Calculated properties

compound  symmetry  system  method  remark  surface energy γ [J/m^2]
Sc$_2$Zr$_3$Zn$_2$ (11-20) surface  R3m, #160  11.9 Å thick  PBEsol  -  1.6
SrCaGe (10-10) surface  P-62m, #189  13.9 Å thick  AM05  doubtful: it includes the strain energy of another functional's geometry  0.8
BaPt$_3$ (10-10) surface  R-3m, #166  7.9 Å thick  LDA  doubtful: it includes the strain energy of another functional's geometry  1.9
Ta$_8$Pt (100) surface  I4/mmm, #139  9.6 Å thick  r2SCAN+SOC  doubtful: it includes the strain energy of another functional's geometry  3.3
YHfNi$_2$Al$_4$ (010) surface  Amm2, #38  8.1 Å thick  PET-OMat-S (machine-learned potential)  -  1.6
AlSnS$_2$ (100) surface  I4/mcm, #140  3.9 Å thick  LDA  -  0.4
CoPtNi$_2$Al$_2$ (110) surface  P4mm, #99  6.0 Å thick  r2SCAN  doubtful  1.8
Ti3TaSn2  P-3m1  (10-10) surface, 4.0 Å film  vdW-DF-C09  doubtful: it includes the strain energy of another functional's geometry  2.1
Fe3Al5  P4/mmm  (110) surface, 4.1 Å film  MEAM (force field)  -  1.1
CuZnTe$_2$ (11-20) surface  P3m1, #156  4.1 Å thick  r2SCAN  -  0.3
La$_2$Pd$_6$Sn (10-10) surface  P-3m1, #164  9.9 Å thick  HSE06  doubtful: it includes the strain energy of another functional's geometry  1.2
Ti$_2$MoSb (110) surface  P4/mmm, #123  9.6 Å thick  HISS  doubtful: it includes the strain energy of another functional's geometry  1.6
Nb$_3$Ir$_4$Zn (110) surface  P4/mmm, #123  10.1 Å thick  HSE12  doubtful: it includes the strain energy of another functional's geometry  2.8
PtPdTe2Se2  Pc  (010) surface, 19.6 Å film  rVV10  doubtful: it includes the strain energy of another functional's geometry  0.4
RbSnCl$_3$ (100) surface  P2$_1$/m, #11  10.9 Å thick  HSE06  -  0.1
WPt$_5$ (010) surface  Cmmm, #65  17.6 Å thick  optB88-vdW  doubtful: it includes the strain energy of another functional's geometry  1.9
HfO$_2$ (010) surface  Pbcn, #60  11.4 Å thick  HSEsol+SOC  doubtful: it includes the strain energy of another functional's geometry  1.5
VNiGa  P-6m2  (11-20) surface, 8.1 Å film  PBEsol  -  2.2
Ca$_3$Ag$_3$As$_2$Sb (10-10) surface  P-62m, #189  6.2 Å thick  LDA  doubtful: it includes the strain energy of another functional's geometry  1.1
Ag4Zn2Ga5  C2/m  (001) surface, 18.9 Å film  r2SCAN+SOC  doubtful: it includes the strain energy of another functional's geometry  0.9
PdIn (001) surface  P2$_1$3, #198  7.8 Å thick  r2SCAN  -  1.0
RbGaP  C2/m  (010) surface, 9.9 Å film  r2SCAN  -  0.4
CoPt$_3$ (111) surface  Pm-3m, #221  8.8 Å thick  optB86b-vdW  doubtful: it includes the strain energy of another functional's geometry  2.0
CoGa2  Fddd  (010) surface, 4.3 Å film  r2SCAN  -  1.4